Calculated properties

* nickel palladium germanide (NiPd₃Ge₄) (space group Pm), biaxial ε∥ = -1.2%, (001) plane: DFT-PBEsol longest Pd–X distance (X = first-shell neighbor) 2.933 Å, strain perpendicular to the (001) plane 1.432 %